Within PBEsol+D3(BJ), the (1 0 0) surface of RbNaSe (P4/nmm, No. 129) (9.6 Å thick layer) is found to have an E_vac − E_CBM of 1.91 eV. Within r²SCAN, the (110) surface of In2NAs (Pmc21) (13.5 Å film) is found to have an E_vac − E_CBM of 4.67 eV. Within HSEsol, the (110) surface of BaScAuTe3 (Cmcm) (12.5 Å film) (remark: doubtful: the cells may differ in a second way, such as a distortion that only some of them made, so their differences needn't come from the stated change) is found to have an E_vac − E_CBM of 3.70 eV. Within HSE, the (1 0 0) surface of rubidium iodate (Pmn2_1, No. 31) (12.6 Å thick layer) is found to have an E_vac − E_CBM of 2.07 eV. Within rMS-RPBEl, a sheet of Sb4S3Te3 (P2/m) (3 layers) (remark: doubtful: the cells may differ in a second way, such as a distortion that only some of them made, so their differences needn't come from the stated change) is found to have an E_vac − E_CBM of 4.68 eV. The (1 0 0) surface of Ga3PAs2 (C2, No. 5) (11.8 Å thick layer) was studied in GGA-PBEsol, where its E_vac − E_CBM equals 4.19 eV. Within HSE, a bismuth-for-selenium substitution (site 2 of 4) in a sheet of WMo2Se4Te2 (1 in every 12 substituted) (remark: doubtful) is found to have an E_vac − E_CBM of 5.13 eV. Within GGA-PBEsol, the (10-11) surface of SrMn2F6 (P-31m, No. 162) (14.0 Å thick layer) is found to have an E_vac − E_CBM of 2.64 eV. A two-dimensional crystal of In6TeS2Se3 (Cm, No. 8) (2 monolayers) was studied in r²SCAN (remark: doubtful), where its E_vac − E_CBM equals 4.23 eV. Within r2SCAN+D3(BJ)-ATM, the (0 1 0) surface of YHOS (P2_1/m, No. 11) (9.7 Å thick layer) is found to have an E_vac − E_CBM of 1.90 eV. The (001) surface of BaMoO4 (P21/m) (14.9 Å film) was studied in HSE, where its E_vac − E_CBM equals 1.00 eV. Within HISS, the (0 1 0) surface of BaAgCrTe3 (P2_1/m, No. 11) (8.5 Å thick layer) (remark: doubtful: the k-points may have missed a band edge, or a crossing of bands) is found to have an E_vac − E_CBM of 4.24 eV. The (100) surface of BaSrW2O8 (I-4m2) (3.9 Å film) was studied in vdW-DF3-opt1, where its E_vac − E_CBM equals 2.64 eV. The (110) surface of CdGeN2 (I-42d) (3.5 Å film) was studied in r2SCAN+D3(BJ), where its E_vac − E_CBM equals 4.03 eV. The (11-20) surface of Ba2H3I (P-3m1, No. 164) (11.1 Å thick layer) was studied in WC, where its E_vac − E_CBM equals 1.32 eV. A (11-20)-oriented film of barium hexafluorotitanate (~7 Å thick, outermost F replaced by H) was studied in r²SCAN, where its E_vac − E_CBM equals 3.90 eV. Within r2SCAN+SOC, a two-dimensional crystal of HfSeHBr (R3m, No. 160) (1-layer-thick film) (remark: doubtful) is found to have an E_vac − E_CBM of 3.94 eV. The (0 1 0) surface of SnSeTe (Pnma, No. 62) (8.0 Å thick layer) was studied in rMGGAC, where its E_vac − E_CBM equals 4.45 eV. Within r²SCAN, a two-dimensional crystal of ordered Sn0.5Ge0.5Bi2Te4 is found to have an E_vac − E_CBM of 4.23 eV. A (010)-oriented film of KLi2Sb (~14 Å thick, indexed on the ordered crystal's axes, outermost Li replaced by Na) was studied in HSE, where its E_vac − E_CBM equals 1.32 eV. A two-dimensional crystal of arsenic telluride was studied in r²SCAN, where its E_vac − E_CBM equals 4.29 eV. The (1 0 0) surface of ordered MgSe0.8Te0.2 (I-4m2, No. 119) (4.3 Å thick layer) was studied in r²SCAN, where its E_vac − E_CBM equals 2.96 eV. The (1 0 0) surface of silver aluminum sulfide (Pna2_1, No. 33) (16.4 Å thick layer) was studied in LDA, where its E_vac − E_CBM equals 4.51 eV. The (0 0 1) surface of PbCdOCl2 (P2_1/c, No. 14) (8.9 Å thick layer) was studied in HSEsol, where its E_vac − E_CBM equals 3.87 eV. Within r2SCAN+rVV10, a sheet of ScSbSe3 (R3m) (1 layer) (remark: doubtful) is found to have an E_vac − E_CBM of 5.15 eV. Within HSE, the (1 0 0) surface of Cs4PtO4 (I4/m, No. 87) (8.5 Å thick layer) (remark: doubtful: this k-mesh is coarse for a metal) is found to have an E_vac − E_CBM of 1.54 eV. Within LAK, the (11-20) surface of MgBe2P2 (P-3m1, No. 164) (7.3 Å thick layer) is found to have an E_vac − E_CBM of 3.46 eV. A sheet of AuInTe2 was studied in HSE, where its E_vac − E_CBM equals 3.68 eV. Within AM05, the (11-20) surface of ordered Mg0.5Hg0.25Zn0.25Te (P3m1, No. 156) (9.0 Å thick layer) is found to have an E_vac − E_CBM of 3.38 eV. A (110) film of MgZnTe2 (about 11 Å thick, with S for the outermost Te) was studied in LDA, where its E_vac − E_CBM equals 4.23 eV. The (1 0 0) surface of Tl2ZnSiTe4 (I-42m, No. 121) (12.5 Å thick layer) was studied in vdW-DF2, where its E_vac − E_CBM equals 4.94 eV. Within r²SCAN, the (1 0 0) surface of PbBrI (Pnma, No. 62) (8.7 Å thick layer) is found to have an E_vac − E_CBM of 3.05 eV.